Simulation summary

Formula	Space group	Method	Imaginary part of the interband dielectric function at 0.5 eV	Imaginary part of the interband dielectric function at 0.75 eV	Imaginary part of the interband dielectric function at 1 eV	Imaginary part of the interband dielectric function at 1.25 eV	Imaginary part of the interband dielectric function at 1.5 eV	Imaginary part of the interband dielectric function at 2 eV
BiAlSbO6	P-31c	r²SCAN	0.04	0.01	0.05	0.83	1.2	1.2